First-principles data

1. ZrCuTlF₇ (No. 63): r2SCAN electron density-of-states effective mass 29 m_0, effective density of states in the conduction band at 300 K 3.9e+21 cm⁻³, splitting between the lowest CB and the next like-spin CB 0.01 eV, DOS effective mass m*_DOS (holes) 19 m_0, effective density of states for holes at T = 300 K 2.1e+21 cm⁻³, energy separation to the next valence band of the same spin 0.00 eV